Within PBE, the W_Nb defect in full-Heusler NbFe2Al in #225 (1/8 substitution) is found to have a calculated energy gap between occupied and unoccupied states of 0.000 eV.
delta-AuSn (10-10) in #194 (d_slab = 15.0 Å) was studied in LDA, where its E_vac − E_F equals 4.35 eV.
Within SevenNet-l3i5 (machine-learned potential), a neutral Ge vacancy in Ag2GeS3 in Cm (36-atom cell, from the pure elements) is found to have a formation energy E_f of 1.81 eV.
CoAl in #198 was studied in r2SCAN (remark: doubtful: the average over energy may be far from the value at the Fermi level itself, and can even change the other way), where its density of states within about 0.4 eV of the Fermi energy equals 0.766 states/eV per atom.
Within PBE+D3, GaAlN2 (11-20) in #156 (d_slab = 9.4 Å) is found to have a calculated bandgap energy of 2.33 eV.
An atomically thin sheet of rhombohedral Bi2Se3 in #166 (1 monolayer) was studied in LDA, where its conduction band minimum below the vacuum level equals 5.14 eV.
Within rVV10, HfPt2S6 in P-31m (remark: doubtful) is found to have an electron effective mass m* of 1.06 m_e.
Within HSE06@PBE, SiHfO4 in P4/nbm is found to have a calculated direct gap E_g,dir of 6.143 eV.